Relaxed structures from a DFT study of interstitial O near the interface of amorphous Al2O3 on amorphous InGaZn4O7

They can include metastable forms and reference structures, such as a clean host or a free molecule. Learned potentials proposed many of the starting structures, and made any amorphous part.

A periodic cell (Al52Ga11In11O156Zn44, charge -1, net moment 1 μB), relaxed in r2SCAN:
274
Lattice="11 0 0 0 11 0 0 0 25.5228" pbc="T T T"
Al 3.629 1.367 0.049
Zn 3.572 4.412 0.052
Zn 0.558 1.337 0.203
O 5.523 3.902 0.185
O 8.565 7.761 0.184
Al 10.689 4.59 0.356
Zn 2.251 6.98 0.384
Zn 10.521 7.911 0.446
Zn 5.09 8.647 0.387
Ga 6.66 0.516 0.525
O 7.023 9.747 0.59
In 7.566 5.826 0.674
O 3.212 8.853 0.801
O 2.99 5.612 1.449
O 6.007 7.207 1.443
Zn 8.623 2.322 1.451
O 3.945 1.884 1.712
O 10.425 1.561 1.837
O 6.877 1.377 2.138
O 7.75 3.998 2.075
O 10.848 4.48 2.146
O 0.867 7.607 2.092
In 7.742 8.461 2.128
In 5.689 3.201 2.291
Zn 4.458 6.526 2.397
Zn 1.35 5.708 2.587
O 8.693 6.608 2.578
Zn 2.351 8.906 2.635
Zn 10.715 10.896 2.808
O 9.528 9.367 2.961
O 1.662 10.685 3.013
Ga 3.034 0.955 3.052
Zn 0.324 2.782 3.169
O 4.846 4.879 3.339
Zn 10.462 7.673 3.522
O 3.777 7.911 3.628
In 8.924 4.823 3.656
O 6.937 9.587 3.659
O 2.148 2.437 3.805
O 4.394 10.986 3.81
Zn 6.298 0.629 3.86
O 5.487 2.517 4.389
Zn 5.25 8.952 4.448
O 1.932 5.465 4.452
Ga 8.63 10.016 4.612
O 10.175 3.36 4.703
In 3.402 3.844 4.694
O 10.256 0.166 4.791
O 0.888 8.351 4.838
Zn 5.71 5.748 4.853
O 9.934 6.292 5.049
Zn 2.581 7.306 5.077
O 7.54 5.017 5.285
Zn 0.962 10.289 5.263
O 7.653 0.441 5.367
O 6.319 7.386 5.576
Zn 4.277 0.531 5.688
In 0.356 4.817 5.753
O 8.89 8.63 5.802
Zn 9.408 1.59 5.911
Ga 8.089 6.854 5.928
O 2.424 0.236 6.138
O 4.639 4.649 6.116
In 6.437 3.233 6.203
O 5.035 9.765 6.198
O 1.831 3.59 6.628
In 10.716 7.912 6.604
O 3.236 7.739 6.829
Zn 6.614 10.81 6.914
O 5.376 1.464 7.022
Zn 1.522 1.653 6.982
O 8.188 2.476 7.163
Zn 5.329 8.169 7.266
O 0.549 6.143 7.442
O 0.742 9.516 7.37
Zn 2.815 9.617 7.393
O 10.697 1.512 7.543
O 8.72 6.87 7.736
Zn 4.682 5.118 8.003
O 6.249 4.037 8.234
Zn 2.338 6.776 8.209
O 6.69 9.602 8.412
Ga 1.982 3.826 8.504
O 5.582 6.764 8.544
Zn 0.002 10.85 8.549
Zn 4.256 1.189 8.584
Zn 9.712 2.865 8.563
O 2.541 2.081 8.774
Zn 7.006 2.361 8.836
Zn 7.293 5.599 8.902
O 3.827 10.304 8.914
Zn 10.245 5.705 8.982
O 3.097 5.129 9.095
In 8.265 8.484 9.133
O 0.407 3.972 9.422
O 8.798 4.452 9.4
O 9.468 10.113 9.586
O 2.323 7.704 9.833
O 5.697 1.378 9.939
O 8.589 2.012 10.084
Zn 5.656 10.223 10.095
O 1.104 10.925 10.145
O 10.428 7.134 10.271
O 7.502 7.045 10.413
Zn 5.486 7.268 10.414
In 2.795 9.575 10.662
Ga 8.547 0.325 10.787
In 2.099 1.658 10.85
Ga 1.085 7.211 11.077
Ga 8.433 3.655 11.173
O 4.722 8.832 11.247
Zn 10.727 9.788 11.218
O 3.639 3.15 11.268
Zn 3.464 5.063 11.261
O 7.191 10.278 11.304
Ga 5.37 2.465 11.416
O 6.606 3.887 11.387
Zn 0.396 4.373 11.408
Zn 8.938 6.95 11.746
O 3.282 0.255 11.816
O 9.617 4.939 11.908
O 4.92 6.126 11.948
O 1.7 5.728 12.05
O 1.172 8.785 12.013
O 9.829 0.256 12.11
O 0.726 2.597 12.109
O 9.378 8.669 12.593
O 8.555 2.533 12.821
Zn 6.465 5.329 12.792
Ga 10.248 1.785 12.942
Zn 4.644 7.818 13.01
Zn 7.7 9.577 13.041
O 5.383 1.616 13.058
Al 3.97 0.538 13.379
O 7.996 6.35 13.549
Zn 10.967 8.727 13.687
Zn 9.806 5.5 13.822
O 2.908 7.513 13.879
Zn 1.664 2.863 14.106
Al 1.916 5.959 14.068
O 6.255 8.329 14.091
Zn 4.561 3.044 14.205
O 3.039 4.447 14.246
O 3.052 1.636 14.339
O 0.587 4.503 14.277
O 4.17 10.008 14.305
O 6.343 4.135 14.41
O 0.214 6.91 14.359
Ga 7.875 3.063 14.476
O 0.023 1.641 14.566
O 7.21 10.577 14.648
O 1.216 9.851 14.713
Al 2.775 8.972 14.876
O 9.277 4.082 14.966
Al 7.537 7.377 14.954
Al 5.721 9.78 15.245
Al 0.369 0.203 15.523
O 7.839 1.893 15.911
O 8.905 8.035 15.853
Al 8.098 0.183 15.996
Al 10.765 3.898 15.965
O 1.966 6.053 16.037
O 9.754 10.557 15.961
Al 5.981 4.826 16.107
O 4.433 5.714 16.057
O 4.677 3.252 16.203
Al 3.076 4.428 16.176
O 6.882 6.404 16.243
Al 0.36 6.772 16.161
O 1.56 3.328 16.272
O 3.14 8.524 16.533
O 5.342 0.189 16.56
O 6.171 8.869 16.709
O 10.269 5.576 16.772
Al 9.754 9.068 16.94
O 0.986 0.602 17.038
O 0.37 8.317 17.04
O 7.432 4.203 17.08
Al 4.916 1.794 17.162
O 9.981 3.006 17.273
Al 3.505 6.521 17.394
Al 1.665 2.076 17.52
Al 8.068 2.602 17.577
Al 8.66 5.399 17.574
O 7.736 10.901 17.742
Al 6.452 7.461 17.796
Al 1.954 8.751 17.812
O 3.334 1.592 17.965
O 3.139 4.749 17.969
Al 6.057 10.212 17.965
O 6.24 2.327 18.273
O 5.027 6.609 18.457
O 7.81 6.605 18.593
O 2.424 7.267 18.608
O 9.559 9.454 18.683
O 2.216 10.093 18.873
O 8.895 1.874 19.048
O 1.179 2.948 18.98
Al 10.287 3.109 19.09
O 6.068 8.834 19.13
Al 8.952 0.121 19.227
O 9.189 4.569 19.158
O 5.08 0.122 19.322
Al 3.327 0.4 19.27
Al 2.548 4.198 19.509
Al 5.776 3.115 19.755
O 3.979 3.115 20.145
O 6.465 4.712 20.091
O 1.161 5.325 20.073
Al 5.206 5.954 20.084
Al 10.037 8.515 20.079
Al 8.197 5.641 20.169
O 0.76 8.428 20.202
O 10.711 0.26 20.313
Al 2.044 6.994 20.329
O 9.371 7.004 20.49
Al 1.206 10.167 20.459
Al 5.081 8.658 20.584
O 7.788 10.844 20.579
O 3.588 5.596 20.65
Al 6.119 0.342 20.816
O 2.483 0.441 20.836
O 10.558 3.051 20.952
O 3.346 8.353 20.99
O 5.936 2.057 21.174
O 5.873 7.164 21.217
Al 0.582 4.394 21.425
Al 10.761 1.456 21.683
O 9.535 9.202 21.664
O 5.338 10.007 21.678
Al 4.297 2.628 21.874
O 2.191 3.79 22.06
O 8.374 5.573 22.051
O 1.852 6.66 22.151
Al 9.044 7.319 22.206
Al 8.429 10.511 22.249
O 0.986 10.072 22.409
Al 3.296 5.35 22.517
Al 2.372 0.334 22.621
O 9.256 1.156 22.554
O 3.987 1.162 22.82
O 4.728 4.09 22.835
Al 2.993 8.084 22.76
O 1.083 1.632 22.959
O 10.797 4.832 22.975
O 7.647 7.954 23.026
O 6.872 0.319 23.067
Al 5.989 7.229 23.099
O 4.224 6.837 23.183
O 10.449 7.507 23.301
O 7.563 3.392 23.416
Al 8.967 4.597 23.352
Al 10.637 9.322 23.397
Al 5.102 10.584 23.404
O 3.291 9.852 23.51
Al 7.919 1.674 23.582
Al 0.835 6.371 23.669
Al 1.652 3.281 23.782
O 8.993 9.96 23.919
Al 6.05 4.228 24.018
O 2.289 5.109 24.105
O 5.77 8.875 24.115
O 6.544 5.891 24.231
O 1.953 7.879 24.242
Al 7.714 8.909 24.567
O 3.029 2.758 24.773
Al 2.136 9.579 25.023
O 5.06 0.422 25.116
O 0.402 3.171 25.119
O 9.08 4.745 25.139
O 0.312 9.547 25.119
O 8.038 1.5 25.309
O 0.351 6.155 25.439
O 2.186 0.337 25.495

A periodic cell (Al52Ga11In11O156Zn44, charge +1, net moment 1 μB), relaxed in r2SCAN:
274
Lattice="11 0 0 0 11 0 0 0 25.5228" pbc="T T T"
O 2.195 0.311 0.029
Al 3.635 1.347 0.04
Zn 3.583 4.374 0.046
Zn 0.562 1.314 0.2
O 5.53 3.88 0.171
O 8.575 7.753 0.204
Al 10.696 4.574 0.347
Zn 2.314 6.917 0.31
Zn 10.542 7.893 0.413
Zn 5.104 8.641 0.388
Ga 6.663 0.501 0.515
In 7.572 5.821 0.65
O 7.022 9.73 0.61
O 3.219 8.818 0.79
Zn 8.624 2.322 1.416
O 3.006 5.588 1.448
O 6.032 7.199 1.45
O 3.961 1.887 1.697
O 10.423 1.558 1.843
O 6.886 1.366 2.128
O 7.764 4.002 2.059
O 10.855 4.475 2.141
O 0.858 7.607 2.095
In 7.749 8.453 2.154
In 5.711 3.2 2.268
Zn 4.473 6.519 2.38
Zn 1.357 5.713 2.56
O 8.736 6.616 2.616
Zn 2.349 8.882 2.601
Zn 10.643 10.903 2.802
Ga 3.043 0.96 3.012
O 1.647 10.685 3.018
O 9.518 9.348 3.069
Zn 0.335 2.793 3.165
O 4.888 4.887 3.332
Zn 10.473 7.647 3.498
In 8.934 4.816 3.645
O 3.789 7.903 3.618
O 6.954 9.554 3.723
Zn 6.31 0.618 3.845
O 2.159 2.422 3.81
O 4.385 10.98 3.802
O 5.489 2.507 4.366
O 1.929 5.473 4.447
Zn 5.226 8.973 4.428
In 3.424 3.855 4.644
O 10.203 3.407 4.71
Ga 8.637 9.991 4.714
O 10.271 0.163 4.829
Zn 5.762 5.762 4.84
O 0.968 8.412 4.826
Zn 1.085 10.378 5.03
O 9.924 6.394 5.124
Zn 2.639 7.285 5.085
O 7.574 4.995 5.296
O 7.642 0.444 5.382
O 6.396 7.379 5.621
Zn 4.225 0.529 5.667
In 0.372 4.839 5.767
Zn 9.418 1.559 5.953
Ga 8.153 6.824 5.976
O 4.64 4.676 6.076
O 8.901 8.729 6.104
O 2.387 0.199 6.184
In 6.432 3.217 6.165
O 4.963 9.732 6.2
In 10.86 7.996 6.558
O 1.819 3.574 6.655
O 3.272 7.658 6.865
Zn 6.525 10.843 6.875
O 5.309 1.474 6.998
Zn 1.512 1.647 7.005
O 8.192 2.48 7.16
Zn 5.341 8.114 7.237
O 0.542 6.173 7.448
Zn 2.863 9.578 7.403
O 10.703 1.457 7.595
O 0.867 9.332 7.715
O 8.6 6.79 7.842
Zn 4.619 5.093 7.957
O 6.184 3.989 8.191
Zn 2.282 6.798 8.264
O 6.647 9.669 8.383
Ga 1.954 3.809 8.521
Zn 4.225 1.181 8.589
Zn 9.722 2.854 8.567
O 5.597 6.715 8.59
Zn 0.104 10.839 8.637
In 8.391 8.686 8.734
Zn 7.005 2.337 8.801
Zn 7.22 5.516 8.831
O 2.535 2.092 8.88
O 3.842 10.296 8.938
Zn 10.213 5.718 8.966
O 3.084 5.099 9.126
O 0.356 3.977 9.395
O 8.751 4.468 9.364
O 9.5 10.165 9.635
O 5.694 1.383 9.917
O 2.646 7.637 9.944
O 8.577 2.045 10.069
Zn 5.706 10.229 10.126
O 10.599 7.079 10.279
Zn 4.911 7.322 10.263
O 1.149 10.978 10.284
O 7.246 7.877 10.457
O 7.622 6.584 10.69
In 2.826 9.675 10.715
Ga 8.574 0.378 10.825
In 2.135 1.708 10.989
Ga 8.422 3.655 11.14
Ga 1.245 7.223 11.072
O 6.598 3.876 11.348
Zn 3.486 5.031 11.298
O 4.719 8.919 11.311
Ga 5.421 2.433 11.401
Zn 0.425 4.393 11.367
Zn 10.765 9.933 11.387
O 7.152 10.463 11.413
O 3.717 3.145 11.488
O 3.484 0.358 11.844
Zn 9.276 6.921 11.81
O 9.633 4.904 11.858
O 4.915 6.168 11.905
O 1.231 8.801 12.004
O 1.742 5.718 12.067
O 9.814 0.42 12.159
O 0.737 2.674 12.171
O 9.455 8.67 12.615
Zn 6.487 5.355 12.708
O 8.473 2.626 12.878
Zn 4.772 7.851 12.999
Zn 7.757 9.567 13.011
O 5.645 1.629 13.148
Ga 10.208 1.967 13.135
Al 4.134 0.528 13.447
O 8.04 6.237 13.603
Zn 0.073 8.589 13.685
Zn 9.634 5.208 13.838
O 3.023 7.515 13.867
Al 2.014 6.053 14.038
Ga 7.126 2.445 14.116
Zn 4.345 3.25 14.094
O 6.385 8.316 14.098
Zn 1.603 2.67 14.164
O 2.755 4.412 14.224
O 0.216 6.665 14.183
O 6.21 4.105 14.309
O 4.26 9.964 14.339
O 0.249 1.21 14.389
O 3.225 1.65 14.351
O 10.534 3.685 14.409
O 7.248 10.627 14.602
O 1.279 9.611 14.833
Al 2.894 8.895 14.948
Al 7.61 7.304 14.975
Al 5.826 9.76 15.258
Al 0.401 10.984 15.555
O 7.819 1.895 15.754
O 9.108 7.803 15.829
O 9.742 10.411 15.949
Al 8.162 0.187 15.968
Al 5.912 4.782 16.05
O 4.355 5.704 16.008
O 1.79 5.987 15.952
Al 0.153 6.722 16.021
Al 10.778 3.764 16.128
Al 2.967 4.449 16.143
O 4.629 3.257 16.159
O 6.846 6.374 16.235
O 1.512 3.247 16.26
O 5.352 0.155 16.551
O 10.102 5.404 16.572
O 3.216 8.39 16.595
O 6.417 8.899 16.701
O 7.407 4.147 16.982
Al 9.758 8.963 16.974
O 0.926 0.525 17.063
Al 4.857 1.781 17.099
O 0.356 8.186 17.064
O 9.866 2.848 17.254
Al 3.552 6.496 17.426
Al 1.636 1.988 17.532
Al 7.971 2.52 17.532
Al 8.557 5.361 17.542
O 7.764 0.032 17.719
Al 6.45 7.459 17.804
Al 1.944 8.641 17.83
O 3.307 1.532 17.937
O 3.077 4.735 17.927
Al 6.11 10.248 17.977
O 6.18 2.323 18.208
O 5.058 6.547 18.446
O 7.81 6.601 18.574
O 2.447 7.193 18.635
O 9.491 9.426 18.673
O 2.237 10.028 18.838
O 1.111 2.932 18.928
O 8.792 1.905 19.117
Al 10.21 3.067 19.11
O 9.194 4.574 19.095
O 6.003 8.82 19.079
Al 8.957 0.142 19.246
Al 3.347 0.337 19.247
O 5.106 0.125 19.325
Al 2.52 4.177 19.478
Al 5.759 3.092 19.721
O 3.957 3.107 20.104
O 6.477 4.685 20.064
O 1.154 5.288 20.075
Al 5.214 5.925 20.094
Al 10.016 8.499 20.07
Al 8.207 5.617 20.157
O 0.744 8.404 20.151
O 10.692 0.247 20.267
Al 2.04 6.955 20.339
Al 1.202 10.137 20.42
O 9.358 6.987 20.482
O 3.589 5.581 20.648
Al 5.058 8.643 20.573
O 7.77 10.799 20.564
O 2.467 0.418 20.791
Al 6.117 0.339 20.855
O 10.546 3.026 20.952
O 3.325 8.339 20.985
O 5.918 2.062 21.152
O 5.872 7.158 21.202
Al 0.587 4.357 21.428
Al 10.757 1.423 21.674
O 9.536 9.182 21.659
O 5.318 9.982 21.671
Al 4.27 2.628 21.848
O 8.384 5.542 22.037
O 2.201 3.758 22.06
O 1.844 6.638 22.149
Al 9.039 7.291 22.203
Al 8.415 10.479 22.237
O 0.973 10.057 22.365
O 9.25 1.121 22.533
Al 3.301 5.335 22.515
Al 2.368 0.312 22.581
O 3.977 1.146 22.783
O 4.728 4.08 22.819
Al 2.983 8.075 22.752
O 1.08 1.604 22.947
O 6.853 0.317 23.018
O 10.806 4.804 22.976
O 7.648 7.928 23.03
Al 5.985 7.22 23.093
O 4.22 6.834 23.177
Al 8.973 4.57 23.343
O 10.443 7.489 23.3
O 7.568 3.373 23.408
Al 10.629 9.31 23.376
Al 5.088 10.568 23.394
O 3.274 9.848 23.506
Al 7.917 1.655 23.559
Al 0.826 6.35 23.658
Al 1.651 3.255 23.778
O 8.978 9.943 23.911
Al 6.053 4.21 24
O 2.299 5.094 24.106
O 5.776 8.87 24.114
O 6.538 5.877 24.223
O 1.942 7.871 24.23
Al 7.716 8.887 24.573
O 3.03 2.73 24.758
Al 2.135 9.567 25.023
O 5.064 0.408 25.101
O 0.406 3.147 25.119
O 9.088 4.733 25.13
O 0.309 9.549 25.097
O 8.038 1.475 25.288
O 0.368 6.137 25.437

A periodic cell (Al52Ga11In11O156Zn44), relaxed in r2SCAN:
274
Lattice="11 0 0 0 11 0 0 0 25.5228" pbc="T T T"
Al 3.637 1.353 0.063
Zn 3.585 4.396 0.066
Zn 0.561 1.314 0.222
O 5.534 3.887 0.186
O 8.572 7.749 0.188
Al 10.697 4.569 0.367
Zn 2.253 6.98 0.405
Zn 10.524 7.897 0.45
Zn 5.098 8.637 0.405
Ga 6.66 0.5 0.533
O 7.019 9.73 0.601
In 7.572 5.809 0.685
O 3.219 8.845 0.807
Zn 8.626 2.301 1.446
O 2.996 5.597 1.449
O 6.017 7.194 1.445
O 3.958 1.873 1.72
O 10.424 1.541 1.842
O 6.885 1.361 2.14
O 7.755 3.975 2.072
O 0.879 7.596 2.08
In 7.747 8.444 2.141
O 10.853 4.46 2.155
In 5.699 3.183 2.294
Zn 4.468 6.509 2.393
Zn 1.354 5.689 2.582
O 8.696 6.585 2.567
Zn 2.357 8.899 2.645
Zn 10.717 10.879 2.816
O 9.536 9.345 2.972
O 1.668 10.677 3.021
Ga 3.046 0.941 3.059
Zn 0.329 2.759 3.173
O 4.855 4.861 3.331
Zn 10.476 7.656 3.509
In 8.931 4.803 3.646
O 3.794 7.901 3.614
O 6.952 9.573 3.673
O 2.153 2.421 3.806
O 4.408 10.964 3.804
Zn 6.316 0.607 3.86
O 5.483 2.492 4.392
O 1.938 5.456 4.442
Zn 5.249 8.952 4.446
Ga 8.646 9.998 4.628
O 10.18 3.346 4.704
In 3.406 3.833 4.682
O 10.269 0.153 4.795
Zn 5.719 5.74 4.838
O 0.913 8.352 4.81
O 9.936 6.292 5.031
Zn 2.596 7.291 5.054
O 7.544 4.996 5.27
Zn 0.996 10.298 5.251
O 7.668 0.43 5.371
O 6.336 7.375 5.56
Zn 4.307 0.541 5.678
In 0.358 4.811 5.735
O 8.9 8.621 5.838
Zn 9.417 1.588 5.904
Ga 8.103 6.832 5.915
O 2.457 0.251 6.138
O 4.644 4.643 6.099
In 6.446 3.226 6.189
O 5.039 9.762 6.204
O 1.839 3.594 6.616
In 10.753 7.924 6.57
O 3.261 7.74 6.794
Zn 6.631 10.787 6.912
O 5.407 1.454 7.029
Zn 1.531 1.656 6.969
O 8.197 2.478 7.159
Zn 5.355 8.145 7.24
O 0.765 9.538 7.332
O 0.547 6.147 7.413
Zn 2.851 9.615 7.382
O 10.708 1.522 7.537
O 8.678 6.794 7.727
Zn 4.672 5.109 7.976
O 6.231 4.022 8.226
Zn 2.356 6.771 8.151
O 6.72 9.555 8.393
Ga 1.972 3.838 8.484
O 5.551 6.752 8.54
Zn 0.003 10.847 8.516
Zn 4.257 1.213 8.568
Zn 9.705 2.854 8.56
O 2.545 2.101 8.778
Zn 7.001 2.35 8.812
Zn 7.272 5.579 8.883
Zn 10.203 5.689 8.918
O 3.833 10.33 8.928
O 3.087 5.148 9.084
In 8.306 8.428 9.117
O 0.397 4.005 9.392
O 8.778 4.428 9.407
O 9.46 10.11 9.549
O 2.207 7.836 9.682
O 5.7 1.364 9.929
Zn 5.639 10.172 10.029
O 8.571 1.996 10.089
O 1.082 10.959 10.137
O 10.314 7.189 10.156
O 7.466 7.02 10.407
Zn 5.474 7.252 10.405
Ga 8.456 0.28 10.697
In 2.775 9.603 10.656
In 2.088 1.682 10.849
Ga 0.992 7.276 10.905
Ga 8.427 3.656 11.164
Zn 3.45 5.079 11.187
O 4.675 8.815 11.231
Zn 10.722 9.87 11.194
O 3.631 3.154 11.277
O 7.152 10.192 11.265
Ga 5.365 2.46 11.389
O 6.595 3.881 11.382
Zn 0.435 4.376 11.379
Zn 8.895 6.931 11.714
O 3.155 0.243 11.917
O 9.639 4.958 11.875
O 1.68 5.852 11.889
O 0.583 2.547 12.013
O 4.901 6.114 11.96
O 1.112 8.783 11.959
O 9.638 0.165 12.121
O 9.352 8.563 12.669
O 8.535 2.581 12.845
Zn 6.42 5.271 12.8
Ga 10.161 1.713 12.86
O 5.406 1.551 12.998
Zn 4.725 7.848 12.985
Zn 7.768 9.636 13.028
Al 4.012 0.49 13.395
O 7.947 6.256 13.6
Zn 0 8.631 13.627
O 1.823 4.229 13.73
Zn 9.744 5.51 13.754
O 2.962 7.555 13.839
Al 1.979 6.082 13.942
O 6.296 8.319 14.129
Zn 1.581 2.378 14.219
O 3.212 4.537 14.23
Zn 4.729 2.913 14.266
O 0.226 6.719 14.251
O 4.217 9.97 14.343
O 0.003 1.315 14.416
O 3.229 1.582 14.488
O 6.461 4.097 14.47
Ga 8.09 3.148 14.562
O 7.251 10.59 14.657
O 9.813 3.891 14.768
O 1.225 9.681 14.762
Al 2.84 8.934 14.921
Al 7.562 7.34 14.972
Al 5.787 9.766 15.259
Al 0.335 0.018 15.527
O 7.956 1.906 15.923
O 1.88 5.958 15.895
O 9.037 7.849 15.852
Al 8.128 0.185 16.018
O 9.73 10.436 16.01
Al 5.999 4.825 16.126
O 4.435 5.719 16.066
Al 0.297 6.743 16.085
O 1.519 3.309 16.212
O 4.693 3.275 16.223
Al 10.782 3.884 16.231
Al 3.065 4.46 16.169
O 6.885 6.408 16.295
O 5.374 0.188 16.579
O 3.175 8.416 16.57
O 6.309 8.895 16.734
O 10.261 5.529 16.814
O 0.997 0.59 16.963
O 7.53 4.184 17.02
O 0.386 8.242 17.05
Al 9.75 8.961 16.982
Al 4.912 1.791 17.167
O 9.968 2.913 17.371
Al 3.579 6.525 17.444
Al 1.665 2.042 17.51
Al 8.053 2.556 17.637
Al 8.647 5.414 17.643
Al 6.468 7.475 17.839
Al 1.959 8.686 17.843
O 7.754 10.972 17.776
O 3.093 4.753 17.945
O 3.329 1.577 17.955
Al 6.091 10.239 17.998
O 6.239 2.368 18.26
O 5.069 6.569 18.485
O 7.819 6.618 18.647
O 2.452 7.219 18.634
O 9.52 9.405 18.697
O 2.229 10.077 18.845
O 1.17 2.937 18.95
O 6.02 8.834 19.128
O 8.846 1.878 19.156
Al 10.264 3.071 19.177
O 9.189 4.558 19.192
Al 8.957 0.11 19.269
O 5.104 0.154 19.338
Al 3.343 0.383 19.271
Al 2.546 4.185 19.505
Al 5.781 3.104 19.776
O 3.98 3.111 20.129
O 6.483 4.698 20.11
O 1.166 5.293 20.086
Al 5.222 5.936 20.126
Al 10.04 8.487 20.099
Al 8.206 5.625 20.227
O 0.769 8.413 20.167
O 10.707 0.244 20.292
Al 2.053 6.964 20.352
Al 1.211 10.149 20.448
O 9.403 6.968 20.526
Al 5.067 8.645 20.606
O 7.774 10.795 20.592
O 3.593 5.583 20.658
O 2.477 0.425 20.823
Al 6.123 0.341 20.877
O 10.593 3.02 20.988
O 3.334 8.336 21.001
O 5.93 2.062 21.191
O 5.881 7.162 21.23
Al 0.609 4.375 21.457
Al 10.774 1.413 21.708
O 9.546 9.183 21.673
O 5.311 9.995 21.687
Al 4.27 2.632 21.88
O 2.221 3.756 22.071
O 8.373 5.562 22.085
O 1.849 6.638 22.162
Al 9.054 7.304 22.237
Al 8.423 10.476 22.261
O 0.974 10.069 22.39
O 9.255 1.124 22.549
Al 3.307 5.336 22.538
Al 2.376 0.316 22.618
O 3.983 1.149 22.807
O 4.739 4.089 22.834
Al 2.991 8.07 22.777
O 6.861 0.31 23.038
O 1.093 1.61 22.971
O 10.805 4.816 22.987
O 7.649 7.954 23.031
Al 5.993 7.223 23.12
O 4.227 6.828 23.188
O 10.459 7.498 23.322
O 7.572 3.374 23.418
Al 8.977 4.575 23.374
Al 10.642 9.314 23.41
Al 5.091 10.566 23.417
O 3.279 9.842 23.514
Al 7.919 1.655 23.578
Al 0.842 6.354 23.69
Al 1.667 3.258 23.803
O 8.991 9.948 23.928
Al 6.06 4.216 24.023
O 2.294 5.089 24.11
O 5.767 8.866 24.122
O 6.55 5.881 24.237
O 1.954 7.865 24.253
Al 7.718 8.896 24.585
O 3.052 2.743 24.774
Al 2.14 9.572 25.039
O 5.063 0.41 25.113
O 0.414 3.15 25.13
O 0.318 9.544 25.12
O 9.087 4.722 25.152
O 8.035 1.474 25.302
O 2.194 0.326 25.512
O 0.355 6.135 25.45
